{"compound": "Zn3In2Ge3N8", "space_group": "Pm, No. 6", "system": "neutral nitrogen vacancy (site 2 of 8), periodic cell with 32 atoms", "method": "r2SCAN", "mean outward shift of the defect site's first shell of neighbours [Å]": 0.030, "largest shift of a host atom [Å]": 0.245}
{"compound": "Cd5Zn2Te7", "space_group": "R3m, No. 160", "system": "neutral tellurium-on-cadmium antisite (site 1 of 5), periodic cell with 42 atoms", "method": "r2SCAN", "mean outward shift of the defect site's first shell of neighbours [Å]": 0.176, "largest shift of a host atom [Å]": 0.481}
{"compound": "Ba3TaSn2O9", "space_group": "P4/mmm, No. 123", "system": "neutral barium vacancy (site 1 of 2), periodic cell with 30 atoms", "method": "r2SCAN", "mean outward shift of the defect site's first shell of neighbours [Å]": 0.064, "largest shift of a host atom [Å]": 0.149}
{"compound": "RbNa5As2", "space_group": "Immm, No. 71", "system": "neutral arsenic vacancy, periodic cell with 32 atoms", "method": "r2SCAN", "mean outward shift of the defect site's first shell of neighbours [Å]": 0.171, "largest shift of a host atom [Å]": 0.342}